Simulation summary

Task: estimate the optB88-vdW//rev-vdW-DF2 result for Si$_3$H$_8$* → SiH$_3$SiH$_2$SiH$_2$* + H* on the Si-terminated NbSi$_2$(10$\bar{1}$2) surface with 7.8 CH$_3$/nm² preadsorbed (1.53 nm² surface supercell) (remark: the same calculation in rev-vdW-DF2 missed its lab check on clean surfaces' barriers; the surface itself rearranges; may include a further rebuilding of the surface; getting through the layer probably has a higher barrier).
Answer: transition-state energy referenced to the vapor-phase reactant -0.32 eV

Q: What does r²SCAN+rVV10//rev-vdW-DF2 give for dissociation of adsorbed Ir(hfac)(CO)$_2$ into adsorbed Ir(CF$_3$C(O)CC(CF$_3$)O)(CO)$_2$ and adsorbed H on Ir(211) carrying 4.4 preadsorbed Al atoms per nm² (1.82 nm² cell, hfac: hexafluoroacetylacetonate) (remark: the same calculation in rev-vdW-DF2 missed its lab check on clean surfaces' barriers; the barrier may be too high, as the path starts above the reactants' lowest state)?
A: The transition-state energy referenced to the vapor-phase reactant is -4.99 eV.

Q: What does RPBE//rev-vdW-DF2 give for the reaction Ti(CH3)Cl3* → Ti(CH2)Cl3* + H* on Si-terminated C54-TiSi2(111) precovered with 10.3 Cl per nm² (1.36 nm² cell) (remark: the layer has a lower arrangement that the search missed; the surface itself rearranges; counts from the reactant's rearranged layer; the top may be too high, as its layer is in a higher form than the reactant's; may include a further rebuilding of the surface)?
A: The transition-state energy referenced to the vapor-phase reactant is 2.84 eV.

Q: What does r²SCAN+rVV10//rev-vdW-DF2 give for the reaction Cu(hfac)(vtms)* → Cu(vtms)* + hfac* on Al-terminated θ-CuAl2(001) precovered with 13.7 H per nm² (1.83 nm² cell, hfac: hexafluoroacetylacetonate, vtms: vinyltrimethylsilane, SiC5H12) (remark: the same calculation in rev-vdW-DF2 missed its lab check on clean surfaces' barriers; the surface itself rearranges; the layer rearranges into a higher form than its reference, and a lower one may exist; may include a further rebuilding of the surface)?
A: The transition-state energy referenced to the vapor-phase reactant is -2.62 eV.